DFT results

According to r2SCAN+U, NaTiVCl6 in C2/c has a saturation magnetization of 0.22 T.
At the r²SCAN level, Na11Zn2O8 in Pmm2 shows a saturation magnetization of 0.040 T and a spin polarization at the Fermi level of -93 %.
At the r²SCAN level, Fe3RhPd4 in Pmma shows a saturation magnetization of 1.23 T and a spin polarization at the Fermi level of -45 %.
At the r2SCAN+rVV10 level, Cr2TaTe6 in C2/m shows a saturation magnetization of 0.26 T and a spin polarization at the Fermi level of 11 %.